{"formula": "an O vacancy in amorphous In-Ga oxide (In:Ga = 1:2)", "case": "180-atom sample no. 6", "xc": "r2SCAN + transition-state theory", "remark": "a learned potential made the glass; not checked against measurements; corrected for the glass's own relaxation", "base-10 logarithm of the defect diffusivity in cm²/s at 100 °C in the +2 charge state": -22.2, "base-10 logarithm of the defect diffusivity in cm²/s at 200 °C in the +2 charge state": -17.5, "base-10 logarithm of the defect diffusivity in cm²/s at 300 °C in the +2 charge state": -14.4, "base-10 logarithm of the defect diffusivity in cm²/s at 400 °C in the +2 charge state": -12.3}
{"formula": "breakdown of Co(CH2CCH2)(CO) already adsorbed on cobalt (0001) into Co(CH2CCH2)* and CO*", "xc": "harmonic transition-state theory on RPBE//rev-vdW-DF2", "base-10 logarithm of the forward reaction rate constant in s⁻¹ at 200 °C": 9.7, "base-10 logarithm of the forward reaction rate constant in s⁻¹ at 300 °C": 10.3, "base-10 logarithm of the forward reaction rate constant in s⁻¹ at 400 °C": 10.8, "log10 of the reverse reaction rate per site in s⁻¹ at unit coverages and 300 °C": 11.2}
{"formula": "hydroxylated α-cristobalite SiO2(101) (single silanols, 4.9 OH/nm²)", "case": "band of the umbrella of SiH3 bonded to O (mixed with the Si-O stretch of O bonded to Hf and Si; antisymmetric Hf-O stretch of O bonded to Hf and Si; the higher in wavenumber of 2 such; one mode per cell) at the reacting site after the step Hf-O-H* + SiH3(NiPr2) → Hf-O-SiH3* + HNiPr2 (earlier: HfCl4 binds at O-H and loses Cl as HCl, then H2O replaces the grafted group's Cl with OH, releasing HCl (three times)), in-plane cell area of 1.6 nm²", "xc": "r2SCAN+rVV10", "remark": "the product may have lower forms", "relative weight of the specified vibration in the band [%]": 22}
{"formula": "free pair of neutral potassium and copper atoms", "case": "most stable electronic state found within the spin-unrestricted approach", "xc": "scalar-relativistic LDA", "remark": "unlike r2SCAN's", "twice the total spin projection (2S_z) at 0.6 Å": 0.00}
{"formula": "amorphous InGaZnO4 (cooled at 270 K/ps)", "case": "O atom (bonded to 2 In, 1 Ga and 1 Zn; to 2 In and 1 Ga without the defect; 3.02 Å from the defect) at an O vacancy holding one H (charge -1; as H on metal; the missing O was bonded to 2 In and 1 Ga; nearest metals Zn at 1.5 Å, In at 1.9 Å, Zn at 2.1 Å, Zn at 2.6 Å and Ga at 3.0 Å)", "xc": "r2SCAN", "remark": "such values missed their lab check; a learned potential made the glass; metals trap two of the electrons, and in HSE06 such forms are almost never as stable as charge +1; includes a lasting rearrangement of the glass", "oxygen-17 quadrupolar coupling C_Q [MHz]": -1.72, "electric-field-gradient (EFG) asymmetry η": 0.72}
{"formula": "a 5-layer stack of WSe2 in AbA BcB AbA BcB CbC stacking", "case": "sites lettered from the bottom, anions in capitals", "xc": "rev-vdW-DF2 with spin-orbit coupling", "remark": "not checked against measurements", "energy of the valence band top at the Gamma point measured from the vacuum level above [eV]": -5.054, "proportion of the valence-band-edge state localised in layer 1 from the bottom [%]": 5, "proportion of the valence-band-edge state localised in layer 2 from the bottom [%]": 25, "proportion of the valence-band-edge state localised in layer 3 from the bottom [%]": 34, "proportion of the valence-band-edge state localised in layer 4 from the bottom [%]": 29, "proportion of the valence-band-edge state localised in layer 5 from the bottom [%]": 7}
{"formula": "gaseous ZrCl(NH2)2⁻", "case": "singlet, anion of: diamidochlorozirconium", "xc": "ωB97X-D3(BJ)", "zero-point vibrational energy (ZPVE) [eV]": 1.292, "minimum harmonic frequency ω_min [cm-1]": 53, "maximum harmonic wavenumber ν̃_max [cm-1]": 3660}
{"formula": "ZnO (P63mc) with Si on 2.78% of the Zn sites (1.2×10²¹ cm⁻³)", "case": "periodic array of neutral dopants, at the undoped r2SCAN lattice, no spin-orbit coupling", "xc": "LAK on r2SCAN geometries", "remark": "not checked against measurements", "carrier group velocity at the Fermi surface divided by that of the pristine host band, corrected for the array's zone folding": 0.99, "Fermi-surface spectral weight of the unfolded band [%]": 96, "Si-derived fraction of the band at the Fermi level EF [%]": 0.7, "projection of the pristine host band onto the atom the dopant replaces, at the Fermi surface [%]": 1.2}
{"formula": "reaction Al(CH2CHCH2)(N(CH3)2)2* → Al(N(CH3)2)2* + CH2CHCH2* on Al/Ir-terminated IrAl(110)", "xc": "r2SCAN+rVV10//rev-vdW-DF2", "remark": "the same calculation in rev-vdW-DF2 missed its lab check", "activation energy from the adsorbed reactant [eV]": 0.36, "transition-state level on the energy profile, with the gas-phase reactant as zero [eV]": -3.56}
{"formula": "gas-phase ion-pair formation e⁻ + WCl5(NEtMe) → WCl5⁻ + NEtMe⁺ (rearranged) + e⁻", "xc": "r2SCAN-D4//ωB97X-D3(BJ)", "remark": "not checked against measurements", "thermodynamic threshold energy at 0 K [eV]": 4.46}
{"formula": "1.5×10²¹ cm⁻³ Te-doped Si3Ge (P-4m2 host, Ge-site dopant fraction 12.5%)", "case": "neutral dopants arranged periodically in an ordered alloy, fixed undoped r2SCAN cell, without spin-orbit interaction", "xc": "HSE06 on r2SCAN geometries", "remark": "not checked against measurements", "change in VBM energy due to doping, with the host atom cores as reference [eV]": -0.167, "retained spectral weight at the valence band maximum (VBM) [%]": 96, "projection of the VBM state onto Te [%]": 5.2, "CBM shift upon doping, with host-core alignment [eV]": -0.666, "Bloch spectral weight of the CB edge [%]": 78, "Te-projected weight of the conduction-band edge [%]": 12}
{"formula": "the reaction Ti(CH3CH(CH3)O)2(NH2)* + H* → Ti(CH3CH(CH3)O)(NH2)* + CH3CH(CH3)OH* on N/Ti-terminated TiN(100)", "xc": "harmonic transition-state theory on r2SCAN+rVV10//rev-vdW-DF2", "remark": "the same calculation in rev-vdW-DF2 missed its lab check on barriers; the saddle is only one stage's, and another may be higher; DFT didn't follow the whole path", "log10 k_fwd (s⁻¹ per site, unit coverages) at 200 °C": -6.5, "log10 k_fwd (s⁻¹ per site, unit coverages) at 300 °C": -3.0, "log10 k_fwd (s⁻¹ per site, unit coverages) at 400 °C": -0.6, "log10 of the reverse reaction rate per site in s⁻¹ at unit coverages and 300 °C": 9.7}